Simulation summary

orthorhombic Al5Ag2Sc in Pmma, no. 51 | r2SCAN | total magnetic moment per atom 0.00 μB/atom
tetragonal Hf6Ba8O19 in P4/mmm, no. 123 | r2SCAN | Wulff-shape surface energy Σγ_hkl A_hkl/ΣA_hkl 0.65 J m⁻² | area fraction of the dominant facet family in the Wulff shape 60 % | flatness of the crystal's equilibrium form 3 | elongation of the equilibrium morphology 1 | E_f of a 5 nm nanoparticle -3.368 eV per atom
rhombohedral GaInS3 in R3m, no. 160 | r²SCAN+rVV10 | total magnetic moment per atom 0.00 μB/atom
orthorhombic Ga2Mo3Ge4 in Fdd2, no. 43 | r²SCAN+rVV10 (remark: the magnetic order is undecided) | maximum atomic magnetic moment μ_max 0.31 μB | magnetic polarization J 0.09 T | absolute DOS spin polarization at E_F 15 % | energy gain of the FM state over the most stable alternative spin configuration 2.5 meV per magnetic atom
tetragonal Ir5Si4 (132) in P4/m, no. 83 | r2SCAN | WF 4.91 eV
tetragonal AuV3 in P4/nmm, no. 129 | r2SCAN | enthalpy of formation -0.08 eV per atom
monoclinic ThBi24Pb3Te20Se5S3 in Cm, no. 8 | r2SCAN | total magnetic moment per atom 0.00 μB/atom
orthorhombic Al2MgSb2Te in Imm2, no. 44 | r²SCAN+rVV10 | enthalpy of formation -0.43 eV per atom
tetragonal Al2VGe in I4/mmm, no. 139 | r2SCAN | theoretical density 4.98 g/cm^3 | energy relative to the most stable decomposition products 98 meV per atom | cohesion energy 4.11 eV per atom | DOS at E_F 0.17 per eV per atom
monoclinic gallium(III) sulfide in Cc, no. 9 | HSE06 | calculated VBM–CBM gap 3.08 eV; vs lab value: band gap = 3.2 eV
orthorhombic NiFe3 (001) in Cmmm, no. 65 | r2SCAN | surface energy σ 2.45 J m⁻²
orthorhombic ZrTmGe4 in Amm2, no. 38 | r2SCAN | theoretical density 7.91 g/cm^3 | energy relative to the most stable decomposition products -7 meV per atom | DOS at E_F 0.27 per eV per atom